HSE06 gives In3GaN3Sb [Amm2] a ΘD (elastic) of 303.0 K.